Computed values

[PBEsol] rhombohedral InBNSb (R3m): lattice parameter a = 3.617 Å, c-axis lattice parameter = 18.10 Å, crystallographic density Dx = 6.351 g/cc, average nearest-neighbor distance ⟨dNN⟩ = 1.885 Å, mean interatomic distance between antimony and its 3 nearest neighbouring atoms = 2.288 Å
[PBEsol] monoclinic In2AlGaSb4 (Pm), superlattice, 2/2 stacking: mean atomic volume = 31.8 A^3/atom
[MS2] ZB GaAs: theoretical VBM–CBM gap = 0.85 eV [measured: band gap = 1.4 eV (300 K)]
[PBE+D3(BJ)] GeScSbSe4, freestanding sheet: lattice parameter a = 3.869 Å, average nearest-neighbor distance ⟨dNN⟩ = 2.673 Å, thickness between the outermost atoms = 9.894 Å
[PBE] PtSSe, freestanding sheet, 2L, θ = 180°, S atop Pt: theoretical VBM–CBM gap = 0.68 eV
[PBE] orthorhombic CdHgSTe (Pmm2) (remark: doubtful: it includes the strain energy of another functional's geometry): formation enthalpy = -0.33 eV atom⁻¹
[PBEsol0] rhombohedral KLiClI (R3m): theoretical VBM–CBM gap = 5.25 eV
[PBE] orthorhombic InAlAsP (Pmm2): electron band mass = 0.11 m₀
[PBEsol] TiPt2NiSi4 (Pm) (remark: doubtful: the average over energy may be far from the value at the Fermi level itself, and can even change the other way): N(E) within ~0.4 eV of EF = 0.541 states/eV per atom
[r2SCAN] orthorhombic CaAlIn (Imma), superlattice, 1/1 stacking: formation enthalpy = -0.39 eV atom⁻¹
[PBE+D3(BJ)] ZrCl, sheet, two layers, turned 180°, Cl over Zr: lattice parameter a = 3.396 Å, average nearest-neighbor distance ⟨dNN⟩ = 2.622 Å, thickness between the outermost atoms = 14.74 Å, center-to-center interlayer distance = 8.874 Å
[PBEsol] Hf2Zr2CN3 (C2/m), 2 + 2 superlattice: formation enthalpy = -1.77 eV atom⁻¹
[MACE-MPA-0 (machine-learned potential)] trigonal CuAlO2 (P3m1): formation enthalpy = -1.79 eV atom⁻¹
[PBEsol] rhombohedral Mg2SnSiO6 (R3): electron band mass = 0.37 m₀
[rev-vdW-DF2] SnSe2, freestanding sheet, bilayer, parallel stacking, Se over Se: CBM depth below vacuum = 5.48 eV
[rSCAN] Rh (Fm-3m): N(E) within ~0.4 eV of EF = 1.293 states/eV per atom